First-principles data

According to r²SCAN, In7GaSe8 (R3m) has a shear modulus of 12 GPa and an elastic modulus (E) of 29 GPa. According to r²SCAN, Rh4Pd6ZnSi5 (Pm) has a magnetic moment of 0.00 μB/atom. At the Boltzmann equation in r²SCAN level, ZrSn2O6 (Pbcn) shows an off-diagonal share of the lattice thermal conductivity at 300 K from r2SCAN Boltzmann transport of 5.00 %, a κph anisotropy ratio (max/min, 300 K, r2SCAN-BTE) of 1.24, a κ_lat along the lowest-conductivity axis (T = 300 K, r²SCAN) of 11.0 W/(m·K), an average frequency-normalised phonon linewidth at 300 K (Boltzmann transport, r2SCAN) of 1.10 % and a BTE-calculated mean phonon thermal conductivity κph at 300 K using the r²SCAN functional of 12.18 W/(m·K). According to HSE06, CuB6AsSe (Pmna) has a calculated smallest valence-to-conduction band separation at the same k-point of 1.24 eV.